First-principles data

| formula | case | functional | product-state bond length of the newly formed Si–P bond [angstrom] | product-state bond length of the newly formed H–Ge bond [angstrom] |
|---|---|---|---|---|
| clean (001) surface of germanium with 2×1 periodicity | reaction SiH4(g) → SiH3* + H* (dissociative adsorption; SiH3 goes to the P atom and H to the Ge atom) at the two atoms of one dimer (bare Ge and bare P), surface supercell of 2.56 nm² | r2SCAN+rVV10 | 2.25 | 1.55 |